Computed values

Formula  Space group  System  Theory  Result
LiAlO2  P41212  (001) surface, 11.0 Å film  DFT-PBE  electron affinity 2.39 eV
B11 TiAg  No. 129  (100) surface, thickness t = 5.8 Å  EAM (force field)  surface energy 1.30 J/m2